First-principles data

Q: What does DD-PBE0 on r2SCAN geometries give for an extra Sb atom in hydrogenated amorphous silicon carbide (SiC:H) with 42% H (charge -1, Fermi level at mid-gap, mean over cells' lowest sites) (remark: not checked against measurements; the glass is a bond-switching model)?
A: The solution energy relative to a free Sb atom is -0.06 eV.

Q: What does r2SCAN+rVV10 give for a free-standing wurtzite (P6_3mc) ZnO(0001) slab with 10 cation layers (2×2 supercell, 2 F⁻ adsorbed on the positive surface and as many H⁺ on the negative surface per 36 Å² cell) (remark: not checked against measurements)?
A: The d_1,2 (cation layers numbered from the P+ surface) is 2.604 Å, the d_2,3 (cation layers numbered from the P+ surface) is 2.604 Å, the d_3,4 (cation layers numbered from the P+ surface) is 2.608 Å, the d_4,5 (cation layers numbered from the P+ surface) is 2.607 Å, the d_5,6 (cation layers numbered from the P+ surface) is 2.608 Å and the d_6,7 (cation layers numbered from the P+ surface) is 2.606 Å.

Q: What does transition-state theory with Eckart tunneling on PBE0-D3(BJ)//ωB97X-D3(BJ) give for the gas-phase ligand exchange Ni(acac)2 + AlH(CH3)2 → NiH(acac) + Al(acac)(CH3)2 (acac: acetylacetonate) (remark: not checked against measurements; in ωB97M-V at 300 °C it's limited by collisions, so only an upper bound; a ground state's spin is unsure; overstated, as the saddle lies below the reactants; a second search found a slower path, over a saddle)?
A: The log10 of the bimolecular rate constant in cm³/(molecule·s) at 100 °C (high-pressure limit) is -9.5, the log10 of the bimolecular rate constant in cm³/(molecule·s) at 200 °C (high-pressure limit) is -9.4, the log10 of the bimolecular rate constant in cm³/(molecule·s) at 300 °C (high-pressure limit) is -9.4 and the log10 of the bimolecular rate constant in cm³/(molecule·s) at 400 °C (high-pressure limit) is -9.4.

Task: estimate the DFT (r2SCAN) result for an O atom (bonded to 1 Ga and 2 Zn; 3.58 Å from the defect) at an O vacancy holding two H (charge +2; as one H on metal and a hydroxyl; the missing O was bonded to 4 Zn; nearest metals Zn at 1.8 Å, Zn at 1.9 Å, Zn at 2.1 Å, Zn at 2.4 Å and Zn at 3.4 Å) in amorphous Ga-Zn oxide (Ga:Zn = 1:2) (remark: not checked against measurements; a learned potential made the glass; without the cell's charged background, about 0.2 eV higher per unit of positive charge; with the core hole its sign may differ).
Answer: initial-state contribution to the O 1s binding energy shift from the average over O atoms in the defect-free film 0.13 eV and initial-state chemical shift of the O 1s XPS binding energy from the same atom's defect-free value 0.22 eV

Task: estimate the DFT (r2SCAN) result for Na on Si's site in Si2ON2 in Cmc21 (remark: the spin is unsure; this charge state isn't settled).
Answer: Na local moment for q = -1 (PAW sphere) 0.00 μB

Q: What does r2SCAN molecular dynamics give for the recoil ejection of F from the surface of (111) surface of aluminum, initially bare, with 3.6 fluorine atoms added per square nanometer (outermost F atom with 1 F-Al bond to the surface, 7.732 eV recoil along the outward surface normal, 0.83 nm² cell, 0 K, single trajectory)?
A: The potential energy gained by the system at time 6.33 fs is 1.62 eV, the potential energy gained by the system at time 13.78 fs is 3.29 eV, the potential energy gained by the system at time 21.23 fs is 4.26 eV, the potential energy gained by the system at time 32.03 fs is 5.12 eV, the potential energy gained by the system at time 44.91 fs is 5.63 eV and the potential energy gained by the system at time 59.46 fs is 6.00 eV.

Q: What does r2SCAN with semicore states give for a Zn atom (bonded to 4 O at 1.93 to 2.07 Å) in amorphous Ga-Zn oxide (Ga:Zn = 1:5) (defect-free, quenched sample 6) (remark: such values missed their lab check; a learned potential made the glass)?
A: The QCC C_Q for Zn-67 is 15.0 MHz.

Task: estimate the optB88-vdW//rev-vdW-DF2 result for the reaction Rh(cyclo[CH2CH2CHCHCH2CHCHCH])* → Rh* + cyclo[CH2CH2CHCHCH2CHCHCH]* on Rh(100) (remark: this method puts whole depositions too far uphill).
Answer: ΔE of reaction with adsorbates at infinite separation -0.27 eV

Task: estimate the ωB97X-D3(BJ) result for gaseous IrCp(NCMe)⁺ (doublet, rearranged, cation of: (acetonitrile)(cyclopentadienyl)iridium).
Answer: q_Hirshfeld(Ir) 0.31 e and Hirshfeld spin population ρ_spin(Ir) 0.66

Q: What does PBE0-D3(BJ)/SMD//B3LYP-D4 give for aqueous Si-O scission with H3PO4 as the etching species (SiF3-OSi(OH)3 cluster for SiO2) (1 M etchant, no further explicit water, associative path) (remark: this method missed its lab check)?
A: The activation free energy at 25 °C (largest rise from the reactants or any earlier minimum) is 57.9 kJ/mol and the lg(k/s⁻¹) per bond from Eyring theory at 25 °C and c(etchant) = 1 mol/L is 2.7.

Q: What does DFT (r2SCAN) give for V_Si near the Al2O3/4H-SiC(0001) interface (4.0 Å from the Al2O3/4H-SiC(000-1) interface (C face, interface 2), on the SiC side, site bonded to 4 C) (remark: one site in one model; the defect moves or rebonds away from this site; includes a wider rearrangement of the stack; involves a charge that breaks a bond of the interface's own; not converged with the cell's size; the same calculation in HSE06 missed its lab check)?
A: The defect level (+2/-2) above EV of 4H-SiC is 1.13 eV and the defect level (-2/-3) above EV of 4H-SiC is 0.25 eV.

Q: What does rev-vdW-DF2//r2SCAN+rVV10 give for the ligand transfer F* + Sn(acac)2 → acac* + SnF(acac), which hands acac to a top Al atom (originally bonded to 2 O and 2 F) on surface-fluorinated α-Al2O3(0001), 10.2 F nm⁻² (1.37 nm^2 surface supercell) (remark: not checked against measurements; the starting site has a lower form)?
A: The lowest bound-state energy found, referenced to the separated reactants is -2.99 eV and the reaction energy from the most stable bound state found to the separated products is 1.65 eV.

Q: What does LAK on r2SCAN geometries give for an H atom (neighbours In at 1.72 Å (which has 3 O), Ga at 2.01 Å (3 O); nearest O at 2.48 and 2.67 Å) at an O vacancy holding two H (charge 0; as two H on metals; the missing O was bonded to 2 In and 1 Ga; nearest metals Ga at 1.8 Å, In at 2.1 Å, In at 2.5 Å, Ga at 3.0 Å and Zn at 3.0 Å) in amorphous In-Ga-Zn oxide (In:Ga:Zn = 2:3:1) (remark: such values missed their lab check, which had only other elements; a learned potential made the glass)?
A: The C_Q (e²qQ/h) of ²H is 0.081 MHz and the electric-field-gradient (EFG) asymmetry η is 0.10.

Task: estimate the PBE0-D3(BJ)//ωB97X-D3(BJ) result for the EI fragmentation Fe(CO)3(PF3) + e⁻ → [CO]⁺ + Fe(CO)2(PF3) + 2e⁻ (gas phase) (remark: not checked against measurements; the double hybrid and the other functionals disagree; a ground state's spin is unsure).
Answer: 0 K thermochemical threshold energy 15.55 eV

Q: What does rev-vdW-DF2 give for the band of the symmetric C-H stretch of CH3 bonded to C (the lower in wavenumber of 2 such; one mode per cell) at the reacting site before the step ZnEt* → Zn* + Et* (earlier: ZnEt2 dissociates at its bond to Et) on bare Ir(111) surface (supercell cross-section 1.0 nm²) (remark: such values missed their lab check in r2SCAN+rVV10)?
A: The harmonic vibrational frequency is 2868 cm^-1.

Task: estimate the HSE06//r2SCAN+rVV10 result for the reaction F(g) → F(surface) on initially bare 4H-SiC(11-20), after adsorbing 1.9 F per nm² (1.07 nm² cell) (remark: r2SCAN+rVV10 missed its lab check on metals).
Answer: mean reaction energy between zero coverage and this coverage -5.30 eV